Simulation summary

InCdF3 in Pm-3m, #221 by TASK → effective mass of electrons 0.58 mₑ
Sn2GeSi2 in R-3m, +1.6% biaxial strain in the (0001) plane, other dimensions held by mBEEF → calculated band gap E_g 0.0 eV
VMo4 in R-3m, #166 by PET-OMAD-S (machine-learned potential) → second-order elastic constant C44 105.3 GPa, Poisson's ratio (Voigt–Reuss–Hill average) 0.342, v_L (polycrystal) 6.080 km/s, transverse acoustic velocity v_T in polycrystalline form 2.979 km/s, Debye temperature from elastic constants 405.3 K
Nb2Pt in I4/mcm, #140, at p = 9 GPa by PBEsol (remark: without LO-TO splitting) → highest Γ-point phonon frequency 285 cm⁻¹
Cd2MnI5Cl in Cm, #8, [100] axis strained uniaxially by -1.5% by LDA+U → highest spin magnetic moment among all atomic sites 4.546 Bohr magnetons
Mg5InZn in P4/mmm, #123 by LDA (remark: doubtful: it includes the strain energy of another functional's geometry) → E_f 0.0 eV per atom
1T-TiSe2 in P-3m1 by PBEsol+DMFT → maximum dynamically screened moment of a d shell in the paramagnetic state 0.033 Bohr magnetons, max. d-shell μ_inst 1.471 Bohr magnetons, quasiparticle mass enhancement 1.097
NbIr in P4/mmm, -1% uniaxial strain along [100] by LDA → DOS near E_F (about ±0.2 eV) 0.802 states/eV per atom, Fermi velocity averaged over the Fermi surface 6.350 10⁵ m/s, strain energy E_s 1.871 meV/atom, uniaxial tensile stress (negative in compression) -3.955 GPa
Ba2SrLa3Ca6 in I4mm, #107 by r2SCAN → mass density 3.064 g cm⁻³, nearest-neighbor distance averaged over all atoms 3.839 Å, lattice parameter a 6.204 Å, unit cell dimension c 28.71 Å, average distance between Sr and its 14 nearest neighbours 4.130 Å, average distance between La and its 14 nearest neighbours 4.079 Å
gallium antimonide, +2.4% isotropic strain within the (111) plane by r2SCAN (remark: doubtful: the gap is so narrow that the bands may be crossed or inverted) → calculated lowest direct bandgap 0.190 eV; vs measured: unstrained GaSb (zincblende, F-43m): band gap 0.67 eV (300 K)
Ba2CuNiO4 in C2/m, #12, -1% isotropic strain within the (001) plane by GW (G₀W₀@r²SCAN) → calculated band gap E_g 2.1 eV
Rh2AgGe in P4/mmm, #123 by r2SCAN → DOS near E_F (about ±0.2 eV) 0.627 states/eV per atom, Fermi velocity averaged over the Fermi surface 2.972 10⁵ m/s
Cu4S3O in I-42m, at 7.5 GPa by LDA → DOS near E_F (about ±0.2 eV) 0.400 states/eV per atom
In4P3As in R-3m by SCAN+rVV10 → DOS near E_F (about ±0.2 eV) 0.464 states/eV per atom
PbGe7 in Pmm2, #25 by PET-OMat-S (machine-learned potential) → incompressibility 50 GPa
Hf2TaNbGe2 in Immm, #71 by vdW-DF-cx → DOS near E_F (about ±0.2 eV) 0.456 states/eV per atom
HfNb2C3 in P-3m1 by HSE06 → DOS near E_F (about ±0.4 eV) 0.225 states/eV per atom
GaAl4N2P3 in I-4m2, #119, -1.2% isotropic strain within the (001) plane by HSE06 → calculated band gap E_g 0.5 eV
Cd4MgZnSe5Te in Cm, #8, -1% isotropic strain within the (001) plane by PET-OMat-S (machine-learned potential) → lowest optical-branch frequency at the BZ center (negative for an imaginary mode) 34.65 cm⁻¹
GaB2N2P in I-4m2 by r2SCAN → hole effective mass (harmonic mean over directions) 0.344 mₑ, Hill shear modulus 169.8 GPa, Hill-averaged Young's modulus 403.7 GPa, second-order elastic constant C11 460.1 GPa, second-order elastic constant C12 35.74 GPa
scandium iodide in R-3, #148, +3% isotropic strain within the (0001) plane by PET-OMat-S+D3(BJ) (machine-learned potential) → lowest optical-branch frequency at the BZ center (negative for an imaginary mode) 41.12 cm⁻¹
Ga3AlAs2Sb2 in Pmm2 by optPBE-vdW → E_f -0.3 eV per atom
HfMoN in P4/nmm, #129 by WC → E_f -1.4 eV per atom
PbSnSSe in Cm, #8 by LDA (remark: without LO-TO splitting) → highest Γ-point phonon frequency 246 cm⁻¹